Calculated properties

Q: What does PBE0-D3(BJ)//ωB97X-D3(BJ) give for the gas-phase dissociative ionization e⁻ + Ge(SMe)4 → Ge(SMe)3 + SMe⁺ + 2 e⁻ (remark: not checked against measurements)?
A: The thermochemical threshold at 0 K is 12.15 eV.

Q: What does RPBE//rev-vdW-DF2 give for the reaction Si2* → 2 Si* on Al-terminated γ-TiAl(110) (remark: not checked against measurements)?
A: The reaction energy E_rxn, non-interacting separate adsorbates is 0.47 eV.

Task: estimate the r²SCAN+rVV10 result for the reaction Hf* + 4 Cl* + Htfac(g) → Hf vacancy + HfCl3(tfac)(g) + HCl(g) (tfac = trifluoroacetylacetonate) at a top Hf atom (originally bonded to 4 O and 3 Cl) on chlorinated m-HfO₂(-111), Cl areal density 9.2 × 10¹⁴ cm⁻² (1.31 nm² cell) (remark: this method missed its lab check on which materials etch; includes the strain of a crowded layer; may include a rearrangement of the surface).
Answer: ΔE_rxn per atom removed (overall reaction) 1.22 eV

Q: What does DFT (r2SCAN) give for an O atom (neighbours Zn at 1.93 Å (which has 4 O), Zn at 1.98 Å (5 O), Ga at 2.07 Å (6 O), In at 2.11 Å (6 O)) in amorphous InGaZnO4 (cooled at 270 K/ps) (defect-free, quenched sample 1) (remark: not checked against measurements; a learned potential made the glass)?
A: The initial-state contribution to the O 1s binding energy shift from the average over O atoms in the defect-free film is 0.64 eV.